Calculated properties

Q: What does DFT-HSE06 give for tetragonal Cl2 F5 K3 Mn2 [I4/mmm]?
A: The computed direct band gap is 5.57 eV.

Task: estimate the DFT-HSE06 result for rhombohedral Br1 H1 Pa1 Se1 [R3m].
Answer: computed direct band gap 2.23 eV

Task: estimate the DFT-HSE06 result for trigonal Cs1 F6 In1 Np1 [P312].
Answer: computed direct band gap 3.85 eV

Q: What does DFT-HSE06 give for monoclinic Hf1 Ir1 O6 Sr2 [C2/m]?
A: The computed direct band gap is 1.32 eV.